First-principles data

C (carbon) (#227), substitutional yttrium dopant (Y_C), charge-neutral, 1 unpaired spin by DFT-r2SCAN → displacement of Y from the lattice site 0.27 Å
B4 zinc monoxide, yttrium atom occupying a zinc lattice site (Y_Zn), q = +1 by DFT-r2SCAN → displacement of Y from the lattice site 0.10 Å
4H-carborundum, yttrium atom occupying a silicon lattice site (Y_Si), polytype 4H, cubic (k) Si lattice site, charge state q = -1 by DFT-r2SCAN → displacement of Y from the lattice site 0.06 Å